First-principles data

crystal	symmetry	method	remark	maximum zone-center phonon frequency (no LO-TO splitting) [1/cm]
Bi₄PO₄Cl	C2/m, #12	GGA-PBEsol	without LO-TO splitting	484
Y₂La	P6̄m2, #187	PET-OMat-S (machine-learned potential)	without LO-TO splitting	137
TiWSi₂	P6̄m2, #187	GGA-PBE	without LO-TO splitting	414
Ag2ZnSnO4	C2/m	MACE-MPA-0 (machine-learned potential)	without LO-TO splitting	580
In₂SeS	P3̄m1, #164	PBE+D3(BJ)	without LO-TO splitting	273
Pb4S2SeTe	R3m	PET-OMAD-S (machine-learned potential)	without LO-TO splitting	206
SnGe₄Si	Imm2, #44	PET-OMat-S (machine-learned potential)	without LO-TO splitting	351
YLuV2O8	I-4m2	PET-MAD-S 1.6+D3(BJ) (machine-learned potential)	without LO-TO splitting	896
Mo₃W₂Nb	Cmm2, #35	PET-OMat-S (machine-learned potential)	without LO-TO splitting	247
TaNbN2	P-6m2	GGA-PBEsol	without LO-TO splitting	619
Ga₅P₂As₂Sb	R3m, #160	PET-MAD-S 1.6+D3(BJ) (machine-learned potential)	without LO-TO splitting	377
SnInAg₂	P2₁/m, #11	PET-OMat-S (machine-learned potential)	doubtful: it relaxed to a cell whose proportions differ from the given one's by over 8%; without LO-TO splitting	127
Ti4NbRu5	P4/m	MACE-MPA-0 (machine-learned potential)	without LO-TO splitting	300
HgMgSeTe	R3m, #160	SevenNet-0 (machine-learned potential)	without LO-TO splitting	251
TiTa3NbC5	Imm2	PET-OMat-S (machine-learned potential)	without LO-TO splitting	634
WMoGeSi3	Amm2	SevenNet-l3i5 (machine-learned potential)	without LO-TO splitting	455
AlZnScO₄	R3m, #160	GGA-PBEsol	without LO-TO splitting	695
SnCdPt₂	P6̄m2, #187	PET-OMAD-S (machine-learned potential)	without LO-TO splitting	167
SnTi₂N₃Br	P4/mmm, #123	GGA-PBEsol	without LO-TO splitting	522
MoGeSi	I4mm, #107	GGA-PBEsol	without LO-TO splitting	365
TaVC₂	P4/mmm, #123	GGA-PBE	without LO-TO splitting	678
Ga₂In₃P₃As₂	Imm2, #44	GGA-PBE	without LO-TO splitting	329
CdGeN2	P3m1	GGA-PBEsol	without LO-TO splitting	822
Ge₃C	P3m1, #156	PET-OMat-S (machine-learned potential)	without LO-TO splitting	572